First-principles data

Rb2AgBiBr6 [Fm-3m], -2% uniaxial strain along [111] by r2SCAN → energy relative to the unstrained structure 0.868 meV per atom, uniaxial stress σ (positive in tension) -0.376 GPa
potassium scandium fluoride (K₃ScF₆) [I4/m, #87] by r2SCAN → formation energy from the elements -3.56 eV/atom